First-principles data

We ran PBEsol+D3(BJ) on a sheet of SrH2S2 (two layers, parallel, H over Sr) and found that its ionization potential is 5.2 eV.

We ran HSEsol on a sheet of GaSe (two layers, parallel, Se over Se) and found that its ionization potential is 6.1 eV.

We ran r²SCAN on a sheet of CaMgSbI (two layers, turned 180°, I over Ca) and found that its ionization potential is 5.4 eV.

When a two-dimensional (2D) nanosheet of Sb₂SSe₂ is calculated with optB88-vdW, the ionization potential is 5.7 eV.

When a two-dimensional (2D) nanosheet of Te₂As₂S (parallel-stacked bilayer, Te on top of Te) is calculated with HSE06+D3, the ionization potential is 5.0 eV.

We ran PBEsol+D3(BJ) on a two-dimensional (2D) nanosheet of Ga₂TeSe (remark: doubtful) and found that its ionization potential is 5.0 eV.

We ran TPSS on a two-dimensional (2D) nanosheet of PbAt₂ and found that its ionization potential is 5.9 eV.

We ran HSE06+D3 on a two-dimensional (2D) nanosheet of BSe (boron monoselenide) (2L, parallel, top-layer Se over bottom-layer B) and found that its ionization potential is 6.0 eV.

We ran PBEsol+D3 on a two-dimensional (2D) nanosheet of SnHgSe₂ (parallel-stacked bilayer, Se on top of Se) (remark: doubtful) and found that its ionization potential is 4.4 eV.

We ran HSE06+D3 on a two-dimensional (2D) nanosheet of VSe₂H (parallel-stacked bilayer, Se on top of Se) and found that its ionization potential is 6.1 eV.

When a two-dimensional (2D) nanosheet of LaFI₂ (parallel-stacked bilayer, I on top of I) is calculated with rev-vdW-DF2, the ionization potential is 6.6 eV.

When a two-dimensional (2D) nanosheet of MgSnSi₂O₆ (2L, parallel, top-layer Sn over bottom-layer Si) is calculated with HSE12 (remark: doubtful), the ionization potential is 4.4 eV.